{"formula": "Sr2GaRuO6", "sg": "C2/m", "xc": "r2SCAN", "net spin moment [Bohr magnetons per atom]": 0.00}